La3Co2B2N3 (I4/mmm), (101) surface, ending in Co over B and, on the other side, ending in La over N and La | DFT-r2SCAN | mean E_surf 1.86 J/m^2 | directionally averaged mean tensile surface stress f 0.5 N/m